Calculated properties

NpAsTe in P4/nmm | HSE12s | magnetization M 1.26 μB per atom
Ta6Cr5Mn in Immm, (001) surface, 6.5 Å film | HISS | electronic DOS in a window of about ±0.2 eV centered on the Fermi energy 0.587 states/eV per atom | largest atomic spin magnetic moment 3.358 μB
VK2Br6(110) surface in C2/m, thickness t = 11.7 Å | r²SCAN+SOC | E_vac − E_VBM 6.29 eV
TaHfSe2Te2 in Cm | GAM | electronic DOS in a window of about ±0.2 eV centered on the Fermi energy 0.460 states/eV per atom
Sn2IrLa6(10-10) surface in P-62m, thickness t = 14.7 Å | HISS | calculated band gap 0.00 eV
TlAgO2(11-20) surface in R-3m, thickness t = 12.0 Å | DFT (PBEsol) | calculated band gap 0.00 eV
NaPoSe2(101) surface in I41/amd, thickness t = 10.7 Å | AM05 | calculated band gap 0.00 eV
Sr4Zn2As2BiSb in Cm | DFT (PBEsol) | bulk modulus K 37 GPa
Zn4MgS4Se in Imm2, Li(Mg) defect, 1/5 substitution | DFT (r2SCAN) | energy of substitution 1.89 eV
AgIrGe2 in Pmn21 | DFT (PBEsol) | V/N 16.5 Å^3/atom
H2InAsO5 in P-1, Zn(In) defect, 1/4 substitution | GW (G0W0@r²SCAN) (remark: doubtful) | calculated largest energy gap near the Fermi level 2.686 eV
Nb5MoSn2 in P-4m2, neutral C interstitial, 32-atom cell | hybrid DFT (HSE06) | electronic DOS in a window of about ±0.4 eV centered on the Fermi energy 0.598 states/eV per atom
CoLaSb2(101) surface in P4/nmm, thickness t = 4.0 Å | DFT (r2SCAN) | magnetization M 0.29 μB per atom
Cd2SeTe in I-42d | hybrid DFT (HSE06) | V/N 32.0 Å^3/atom
VMoO5 in P4/n, Te substituting for Mo, 1 in 4 | DFT (PBEsol) | electronic DOS in a window of about ±0.4 eV centered on the Fermi energy 0.239 states/eV per atom | total spin moment per cell 0.000 μB | largest atomic spin magnetic moment 0.000 μB
ZnLi4N2 in R-3m, Li(Zn) (q = 0) defect, supercell size: 28 atoms, reference: pure elements | DFT (r2SCAN) | defect formation enthalpy ΔHf 1.46 eV